Calculated properties

Formula & Case & Method & Remark & Electron barrier with polarization pointing away from the electrode minus that with it pointing toward the electrode [eV] \\
\hline
short-circuited TiN(111)/Hf$_{0.5}$Zr$_{0.5}$O$_2$(001)/TiN(111) capacitor with a polar Pca2_1 film and Ti-terminated electrodes & 10 cation layers, ordered alloy, rock-salt TiN strained to match the film, abrupt interfaces, single domain, polarization referenced to cubic fluorite & RPBE on r2SCAN+rVV10 geometries & the same calculation in r2SCAN+rVV10 missed its lab check; includes any change in the interface's bonding & 0.43 \\